Computed values

formula & symmetry & system & functional & result & experimental value \\
\hline
Cs₂AgAuS₂ & Pmma, #51 & - & DFT-r2SCAN & volume 34 Å³/atom & - \\
TlNiCl₃ & P6₃/mmc, #194 & - & r²SCAN+rVV10 & shear modulus 21.6 GPa; Young's modulus 55 GPa & - \\
MnGeTe₂ & P4/nmm, #129 & - & r²SCAN+rVV10 & largest atomic moment 4.13 μB; magnetisation 0.00 T; lead of parallel spins over the best other order -406 meV per magnetic atom & - \\
Lu₃Ni₃Pb₄ & I4̄3d, #220 & - & DFT-r2SCAN & calculated band gap 0.0 eV & - \\
Nd2FeAlO6 & P21/c & - & DFT-HSE06 & energy of formation -3.0 eV/atom & - \\
V2CO & R-3m & - & DFT-PBE & energy of formation -1.2 eV/atom & - \\
Tl4MoO5 & I-4 & - & DFT-r2SCAN & volume 24 Å³/atom & - \\
Cs₂GeSi & C2, #5 & - & DFT-r2SCAN & calculated band gap 1.7 eV & - \\
Sc₃Ti & P6₃/mmc, #194 & - & DFT-PBE & energy of formation 0.1 eV/atom & - \\
Mn₃CuP₂ & P4̄m2, #115 & - & DFT-r2SCAN & net moment 0.7 μB/atom & - \\
SrIF & Pnma & - & HSEsol & volume 27 Å³/atom & - \\
Ac₂CoMnO₆ & C2/m, #12 & - & PBE+U & volume 13 Å³/atom & - \\
LuSBr & P21/c & - & DFT-r2SCAN & density 6.44 g/cm³; energy above competing phases 75 meV/atom; cohesive energy 5.03 eV/atom & LuSBr (FeOCl type, Pmmn): density 5.67 g/cm³ (X-ray density) \\
WOCl₄ & I4, #79 & - & r²SCAN+rVV10 & density 4.09 g/cm³; energy above competing phases -37 meV/atom; cohesive energy 4.19 eV/atom & density 3.971 g/cm³ (tetragonal, X-ray density) \\
FeSnF₅ & P1̄, #2 & - & DFT-PBE & largest atomic moment 3.80 μB; magnetisation 0.00 T; lead of parallel spins over the best other order -190 meV per magnetic atom & - \\
TlRa₂PaO₆ & P6₃mc, #186 & - & DFT-r2SCAN & density 8.87 g/cm³; energy above competing phases 114 meV/atom; cohesive energy 5.54 eV/atom & - \\
Cs₆Te₂BrCl & P4mm, #99 & - & r²SCAN+rVV10 & volume 49 Å³/atom & - \\
Mg₅PbBi₂ & P3̄m1, #164 & - & DFT-r2SCAN & energy of formation -0.2 eV/atom & - \\
CoF₃ & C2/c, #15 & transition: Néel & r²SCAN linear response & mean-field Néel temperature by linear response 471 K & - \\
Ni₅O₄(SO₄)₂ & C2/m, #12 & - & r²SCAN+U & density 4.48 g/cm³; energy above competing phases 182 meV/atom & - \\
Cs₂AgFeF₆ & Fm3̄m, #225 & - & DFT-PBE & largest atomic moment 3.89 μB; magnetisation 0.00 T; lead of parallel spins over the best other order -11 meV per magnetic atom & - \\
V₅Ge₂Si & I4/mcm, #140 & no spin & DFT-r2SCAN & density 6.68 g/cm³; cohesive energy 4.98 eV/atom; states at Fermi level 0.67 per eV per atom & - \\
L12 GdAl₃ & - & - & DFT-r2SCAN & volume 19 Å³/atom & - \\
SrTi₂O₄ & Cmcm, #63 & - & r²SCAN+U & volume 12 Å³/atom & - \\
K3MoF6 & Fm-3m & - & a test of r²SCAN's magnetic order (no splitting calculated) & mean altermagnetic splitting in HSE06 0.000 eV & - \\
VOs₃ & P6₃/mmc, #194 & - & DFT-PBE & net moment 0.0 μB/atom & - \\
YAlCO & P6₃mc, #186 & - & DFT-r2SCAN & shear modulus 108 GPa; Young's modulus 265 GPa & - \\
CaCrF5 & C2/c & - & r²SCAN+U+rVV10 & largest atomic moment 2.37 μB; magnetisation 0.00 T; lead of parallel spins over the best other order -2 meV per magnetic atom & - \\
ZrTiN₂Cl₂ & P2₁/m, #11 & no spin & r²SCAN+rVV10 & energy of formation -2.0 eV/atom & - \\
MnI2 & P42/nmc & - & r²SCAN+U+rVV10 & density 4.41 g/cm³; energy above competing phases 57 meV/atom & MnI2 (hexagonal, P-3m1): density 5.04 g/cm³ (298 K) \\
marcasite FeS2 & Pnnm & - & DFT-PBE & net moment 0.0 μB/atom & - \\
KFeS₂ & P2₁/c, #14 & element: Fe & PBEsol+U+V & mean U by linear response 5.65 eV; mean V to the ligands by linear response 0.65 eV; d share of the valence-band top by PBEsol+U+V 8 % & - \\